| formula | case | method | minimum adsorbate–surface Rh–Al distance [Å] | shortest Rh(adsorbate)–Rh(surface) bond length [Å] | minimum adsorbate–surface C–Rh distance [Å] | largest Rh-C bond length inside the adsorbate [Å] | longest C–C bond in the adsorbed species [Å] | C–O bond length in the adsorbate [Å] |
|---|---|---|---|---|---|---|---|---|
| Rh(CH$_2$CHCH$_2$)(CO)$_2$ adsorbed on the CH$_2$CHCH$_2$-precovered (2.0 nm⁻²), Al/Rh-terminated RhAl(110) surface | 1.01 nm² surface supercell | rev-vdW-DF2 | 2.38 | 2.79 | 2.02 | 2.33 | 1.48 | 1.19 |